Q: What does ωB97M-V without VV10//ωB97X-D3(BJ) give for gaseous In(vinyl) (name: vinylindium) (remark: not checked against measurements)?
A: The isotropic static electronic polarizability is 11.1 Å³.

Q: What does ωB97M-V without VV10//ωB97X-D3(BJ) give for gaseous InEt3 (name: triethylindium) (remark: not checked against measurements)?
A: The isotropic static electronic polarizability is 17.1 Å³.

Q: What does ωB97M-V without VV10//ωB97X-D3(BJ) give for gaseous SiMe2(NH2)2 (name: diaminodimethylsilane) (remark: not checked against measurements)?
A: The isotropic static electronic polarizability is 10.4 Å³.

Task: estimate the ωB97M-V without VV10//ωB97X-D3(BJ) result for gaseous H2SO4 (name: sulfuric acid) (remark: not checked against measurements).
Answer: isotropic static electronic polarizability 5.28 Å³

Q: What does ωB97M-V without VV10//ωB97X-D3(BJ) give for gaseous AlBr3(OMe2) (name: tribromo(dimethyl ether)aluminium) (remark: not checked against measurements)?
A: The isotropic static electronic polarizability is 17.4 Å³.

Q: What does ωB97M-V without VV10//ωB97X-D3(BJ) give for gaseous Ti(allyl)Cl3 (name: (allyl)trichlorotitanium) (remark: not checked against measurements)?
A: The isotropic static electronic polarizability is 17.4 Å³.

Q: What does ωB97M-V without VV10//ωB97X-D3(BJ) give for gaseous SeH(OMe) (name: hydrido(methoxo)selenium) (remark: not checked against measurements)?
A: The isotropic static electronic polarizability is 7.09 Å³.

Task: estimate the ωB97M-V without VV10//ωB97X-D3(BJ) result for gaseous ZrCpH2 (name: (cyclopentadienyl)dihydridozirconium) (remark: not checked against measurements).
Answer: isotropic static electronic polarizability 15.7 Å³

Q: What does ωB97M-V without VV10//ωB97X-D3(BJ) give for gaseous NFCl (name: chlorofluoronitrogen) (remark: not checked against measurements)?
A: The isotropic static electronic polarizability is 4.08 Å³.

Q: What does ωB97M-V without VV10//ωB97X-D3(BJ) give for gaseous FeCl(CO)4 (name: tetracarbonylchloroiron) (remark: not checked against measurements)?
A: The isotropic static electronic polarizability is 15.1 Å³.

Task: estimate the ωB97M-V without VV10//ωB97X-D3(BJ) result for gaseous ScBr2(NH2) (name: amidodibromoscandium) (remark: not checked against measurements).
Answer: isotropic static electronic polarizability 13.1 Å³

Task: estimate the ωB97M-V without VV10//ωB97X-D3(BJ) result for gaseous ClNO2 (name: nitryl chloride) (remark: not checked against measurements).
Answer: isotropic static electronic polarizability 5.46 Å³